Compound & Symmetry & Method & Result \\
\hline
rhombohedral CsNaLiP & R3m, No. 160 & B3PW91 & atomic volume 31.1 Å³/atom \\
MgSnP2 & I-42d & r2SCAN meta-GGA & isotropic shear modulus μ (Hill approximation) 29.85 GPa; Young's modulus (Voigt–Reuss–Hill average) 77.39 GPa; elastic stiffness constant C$_{11}$ 89.54 GPa; elastic stiffness constant C$_{12}$ 49.12 GPa; elastic stiffness constant C$_{13}$ 51.63 GPa; elastic stiffness constant C$_{33}$ 86.32 GPa \\
FrLuS2 & P63/mmc & r2SCAN meta-GGA & theoretical energy gap 2.44 eV \\
hexagonal Ba$_2$CuAu & P6$_3$/mmc, No. 194 & r2SCAN+D4 & atomic volume 37.8 Å³/atom \\